Simulation summary

At the r²SCAN+U+rVV10 level, Rb2NbVCl6 (P-3m1) shows a net spin moment of 0.0 μB per atom.
Experiment gives As2SeS2 (amorphous) an optical gap of 1.79 eV (298 K, photon energy where absorption coefficient is about 8 cm-1, optical transmission). At the HISS level, As2SeS2 (Cmc21) shows a band gap calculated with HISS of 2.40 eV and a computed HISS minimum direct gap minus fundamental gap of 0.37 eV.
According to r²SCAN+U, Sr2VMoO6 (I4/m) has a ρ_calc of 5.72 g/cc and an energy relative to competing phases of 7 meV/atom.
According to r²SCAN, CsOH·2H2O (P4mm) has a ρ_calc of 3.06 g/cc, an energy relative to competing phases of 5 meV/atom and a cohesive energy of the solid of 3.54 eV atom⁻¹.
At the GGA-PBE level, MgHf3OsRh3 (P4/nmm) shows an E_form of -0.8 eV atom⁻¹.
According to r²SCAN+rVV10, RbTl4Cl5 (C2/m) has a volume per atom of 34 Å^3/atom.
At the r²SCAN+rVV10 level, Re3NCl6 (P-1) shows a volume per atom of 24 Å^3/atom.
According to GGA-PBE, RuIr2Zn (Cmcm) has a ρ_calc of 16.03 g/cc, an energy relative to competing phases of 221 meV/atom, a cohesive energy of the solid of 5.52 eV atom⁻¹ and a density of states at the Fermi level of 1.33 per eV per atom.
At the r²SCAN level, Ca3PbSe4 (Pm-3m) shows a net spin moment of 0.0 μB per atom.
At the HSE06 under pressure (with r²SCAN+rVV10's cells and pressures) level, Rb2AgIrBr6 (P-3m1) shows a dE_g/d(ln V) (HSE06) of 2.49 eV and a change in the lowest direct HSE06 energy gap per unit volumetric strain of 2.51 eV.
At the r²SCAN level, IrCuSi (Pnma) shows an E_form of -0.4 eV atom⁻¹.
At the r²SCAN level, LuZr2Ga3 (Cmcm) shows an E_form of -0.7 eV atom⁻¹.